Calculated properties

HfFe₂Si₂ (Pbcm) by r2SCAN → smallest cell that fits MgO(001) within 2% 221 Å², strain at the best simple match to MgO(001) 15.8 %